DFT results

formula & space group & case & functional & remark & result \\
\hline
a free-standing (100) film of 6 cation layers cut from polar orthorhombic (Pca21) ZrO2 & - & polar axis c, 1×2 cell, bare, doped with 2 Y for Zr and 1 O vacancy per 51 Å² cell, dopants in the second cation layer & one-shot HSE06 on r²SCAN+rVV10 orbitals and geometries & not checked against measurements; the doped film is only metastable; the k-mesh can miss a band edge & ionization energy (IE) on the side nearer the dopant atoms 7.95 eV; ionisation potential of the surface furthest from the dopants 8.35 eV; EEA at the dopant-side face 2.97 eV; far-side electron affinity 3.37 eV; theoretical E_gap (counting any surface states) 4.97 eV \\
Cu2O(100) with 5.6 bridging OH per nm² (a model of copper's native oxide) & - & reaction [C2H5O]* + Ru(EtCp)2 → EtCp* + [C2H5O]Ru(EtCp) (Ru(EtCp)2 = bis(ethylcyclopentadienyl)ruthenium) at a full inhibitor layer of ethanol (bound by EtOH + OH* → C2H5O* + H2O; 5.6 per nm²), less one molecule per cell,, 1.43 nm² cell & r²SCAN+rVV10 & not checked against measurements; from a constrained structure, not a true saddle & apparent barrier (transition state vs. separated reactants) 3.70 eV; reaction barrier from the adsorbed state 4.47 eV \\
Ru (0001), bare & - & reaction HfCp(NMe2)3 → C11H22HfN3* + H* (by C-H scission; HfCp(NMe2)3 = (cyclopentadienyl)tris(dimethylamido)hafnium) at a full inhibitor layer of trimethoxy(propyl)silane (bound by Si(nPr)(OMe)3 → SiC6H15O3* + ½ H2; 1.9 per nm²), less one molecule per cell,, supercell area 1.57 nm², p_gas = 10 Pa & transition-state theory on rev-vdW-DF2//r²SCAN+rVV10 & not checked against measurements; with estimated vibrations & activation energy of the reaction from the adsorbed state, from the local Arrhenius slope at 250 °C 0.68 eV; log k (base 10, k in s⁻¹) for the surface reaction from the adsorbed state at 250 °C 6.6; log10 of the reverse rate constant in s⁻¹ at 250 °C 5.9; log10 of the probability of reaction per gas-surface collision at 250 °C -0.2 \\
CH3-capped (101) facet of SiO2 in the α-cristobalite phase with 4.9 Si–CH3 bonds per nm² & - & surface C atom (bonded to 3 H, and to C of the adsorbate; 0.5 Å above the adsorbate-free surface's top heavy atom) beside reacted CO (turned into C2H3O (with CH3 from the slab, on Si)), 0.61 nm⁻² coverage & HSE06 ΔSCF on r²SCAN+rVV10 geometries & its lab check passed, but had no case like this; other products may be lower & C 1s core ionization energy (relative to the vacuum level of the surface with no adsorbate, calibrated using one experimental peak) 289.95 eV \\
amorphous multicomponent oxide with In, Ga and Zn cations in a mole ratio of 2:1:1 & - & O atom (neighbours Ga at 1.82 Å (which has 4 O), In at 2.07 Å (5 O), In at 2.17 Å (5 O)), defect-free, melt-quenched sample 5 & HSE06 ΔSCF on r²SCAN geometries & not checked against measurements; a learned potential made the glass & oxygen 1s core-level binding energy minus its mean value in the film without defects 0.07 eV \\
the aqueous equilibrium [Pb(NH2OH)(H2O)5]²⁺ ⇌ [Pb(NH2OH)(OH)(H2O)4]⁺ + H⁺ & - & ligand, in any protonation state: hydroxylamine & LC-ωPBE-D3(BJ)/SMD//B3LYP-D4 with no outer waters and a literature proton hydration energy & the same calculation in ωB97M-V/SMD missed its lab check; the method's mean absolute error on like measurements is 4.1 log units & ionisation constant pKa at 25 °C 8.1 \\
isolated system of one neutral neon atom and one neutral tantalum atom & - & different orbitals for different spins, lowest state found & scalar-relativistic LDA & unlike r2SCAN's & net unpaired electron count at an internuclear distance of 1.3 Å 1 \\
isolated system of one neutral argon atom and one neutral niobium atom & - & lowest state found, impact parameter b = 0, vs. Ecm & scalar-relativistic Hartree-Fock & not checked against measurements & distance of closest approach r0 at E = 1000 eV 0.554 angstrom; distance of closest approach r0 at E = 3000 eV 0.379 angstrom \\
lone rhodium adatom at an A step on Rh(111) whose edge has magnesium in every second site & - & - & transition-state theory on RPBE with PBEsol's prefactor & the same calculation in r2SCAN+rVV10 missed its lab check on barriers; the adatom is metastable, as it's lower once it enters or rearranges the surface; the added element's arrangement is assumed; the prefactor is assumed, and may be tenfold off & step-edge exchange rate per path for adatom descent at 25 °C 3.2e+09 s⁻¹; step-edge exchange rate per path for adatom descent at 100 °C 1.2e+10 s⁻¹; step-edge exchange rate per path for adatom descent at 250 °C 5.3e+10 s⁻¹ \\
amorphous In-Zn mixed oxide with a molar In-to-Zn ratio of 1:3 & - & O atom (neighbours Zn at 1.84 Å (which has 3 O), Zn at 2.01 Å (4 O), Zn at 2.08 Å (4 O), Zn at 2.35 Å (5 O); 3.54 Å from the defect) at an O vacancy (charge +2; the missing O was bonded to 1 In and 3 Zn; nearest metals In at 2.1 Å, Zn at 2.3 Å, Zn at 2.7 Å, Zn at 3.1 Å and Zn at 3.2 Å) & HSE06 on r²SCAN geometries & such values missed their lab check; a learned potential made the glass & oxygen-17 quadrupolar coupling C_Q 3.47 MHz; EFG asymmetry parameter η 0.33 \\
cubic boron nitride (BN) & F-43m, No. 216 & C replacing B, uncharged, spin moment 1 μB per defect, 1e20 defects per cm³ & r²SCAN + T-matrix and Boltzmann transport & this method missed its lab check; leaves out scattering by the defect's spin or reorientation & relative reduction in κph (300 K) 29 %; excess thermal resistivity at 300 K 0.50 m K/kW \\
gas-phase ligand-exchange reaction TaCl5 + AlH(CH3)2 → TaHCl4 + Al(CH3)2Cl & - & - & ωB97X-D3(BJ) & - & reacting Ta-Cl bond length in reactant 1 2.27 angstrom; MBO(Ta–Cl) for the reacting bond in the first reactant 1.22; q(Ta) (Hirshfeld, reactant 1) 0.61 e; length of the reacting Al–H bond in the second reactant 1.59 angstrom; Al-H Mayer BO (reacting bond, reactant 2) 0.94; q(Al) (Hirshfeld, second reactant) 0.55 e \\
the gas-phase reaction Ti(NMe2)3(NiPr2) → Ti(NHiPr)(NMe2)3 + propene & - & - & ωB97M-V//PBE0-D3(BJ) & not checked against measurements & reaction enthalpy ΔHr at T = 298 K 70.9 kJ mol⁻¹; ΔG (298 K, 1 bar) 9 kJ mol⁻¹; ΔG (500 K, 1 bar) -32 kJ mol⁻¹; ΔG (700 K, 1 bar) -72 kJ mol⁻¹ \\
aqueous cleavage of the Si-Si bond of Si(AsH2)(SiH3)(OH)-SiH3 (a cluster model of silicon with arsenic) by OH⁻ & - & 3 added explicit waters, c(etchant) = 1 mol/L, along the associative path & LC-ωPBE-D3(BJ)/SMD//B3LYP-D4 & this method missed its lab check & G(product complex) − G(separated reactants) at 25 °C -87.3 kJ mol⁻¹ \\
imidazole adsorbed on Mo(110), with half a layer of O in threefold hollows (2×1) & - & coverage 0.89 per nm², intact & r²SCAN+rVV10 & at best metastable, as a reacted form is lower in r2SCAN+rVV10 & Bader net charge on the adsorbed molecule or its fragments 0.08 e; ΔΦ -1.68 eV \\
hexagonal silicon carbide (SiC) & P63mc, No. 186 & polytype 4H, shear plane (11-20), shear direction [0001], other σij = 0 & r2SCAN & - & change in volume when sheared to 1.4% strain 0.0 %; change in volume when sheared to 3.5% strain 0.0 %; change in volume when sheared to 7% strain 0.0 %; change in volume when sheared to 10.5% strain -0.1 %; change in volume when sheared to 14% strain -0.1 %; change in volume when sheared to 17.5% strain -0.2 % \\